Calculated properties

hydrogen transfer from cyclo[CHCHCHCHCHCHCHCH]* to the mixed Al–Cu-terminated η2-CuAl(001) surface (axes b < c < a), giving cyclo[CCHCHCHCHCHCHCH]* + H* by optB88-vdW//rev-vdW-DF2 (remark: not checked against measurements) -> reaction energy at infinite separation of the adsorbed species 0.59 eV
an S vacancy with added 2 H near the interface of amorphous HfO2 on monolayer WS2, 1.5 Å into the monolayer WS2 from interface 1 by HSE06+D3(BJ) (remark: one site in one model; one charge is only metastable; this method missed its lab check) -> E(-1/-2) − E_v, 1L-WS2 2.29 eV
the reaction RhCl(PF3)2* → RhCl(PF3)* + PF3* on Rh(211) by rev-vdW-DF2 (remark: this method puts whole depositions too far uphill; a bond is so stretched that an adsorbate may be little more than its pieces) -> reaction energy at infinite separation of the adsorbed species -0.53 eV
hydroxylated α-Al2O3(0001), with 15.3 bridging OH per nm², then modified (added HF: 0.7 per nm²), recoil ejection of F from the surface, kick along the outward normal to the F atom, which has 2 F-Al bonds to the surface and lies 3.22 Å below the highest atom, 1.37 nm² cell at 0 K, one trajectory after a recoil of 9.583 eV by r2SCAN molecular dynamics -> F rise (t = 46.32 fs) 3.58 Å, F rise (t = 53.54 fs) 4.02 Å
amorphous In-Ga-Zn-O (In:Ga:Zn = 1:4:1), O atom (neighbours Ga at 1.82 Å (which has 4 O), Ga at 1.85 Å (4 O), Zn at 2.22 Å (5 O)), undefected host, quenched structure no. 5 by r2SCAN ΔSCF (remark: not checked against measurements; a learned potential made the glass) -> O 1s core-level shift (CLS) from the mean O binding energy in the pristine film 0.34 eV
antipolar orthorhombic (Pbca) ZrO2 with Lu on 6.25% of the cation sites and compensating vacancies on 1.56% of the O sites, clamped to the polar phase's (001) plane at +2% biaxial strain, in its own lowest orientation, one quasi-random Zr30Lu2O63 cell by r2SCAN meta-GGA (remark: not checked against measurements) -> shortest pseudocubic lattice parameter 4.981 Å, second-longest pseudocubic lattice parameter 5.184 Å, maximum pseudocubic lattice parameter 5.395 Å
thermal ALD of W on W(110) from W(C6H6)2, then O2, then CH3OH, doses: 10 Pa for 2 s then 100 Pa for 10 s then 100 Pa for 10 s, with 5 s purges by a mean-field microkinetic model on rev-vdW-DF2 (worse than guessing on published processes) (remark: this model missed its lab check; the model has no sink for the precursor's carbon, so any that stays limits growth; saturation is unsure, as dense layers rebuild the surface; no growth of W, with solid W17O47 favoured; that may be false, as this functional puts deposition too far uphill; the lack of growth may be false, as a ligand can't leave in the model) -> net growth per cycle (GPC) of W at 100 °C 0.00 atoms/nm²
cubic RuAl (space group No. 221), randomly distributed Ar_Ru substitutional defects, concentration 6% on the ruthenium sublattice, 2.8 per 100 sites overall by DFT (PBEsol) -> minimum interatomic distance r_min for Ar-Ar pairs 2.72 Å, closest Ar···Ru contact 2.66 Å, closest Ar···Al contact 2.52 Å, minimum interatomic distance r_min for Ru-Ru pairs 2.85 Å, closest Ru···Al contact 2.39 Å, minimum interatomic distance r_min for Al-Al pairs 2.70 Å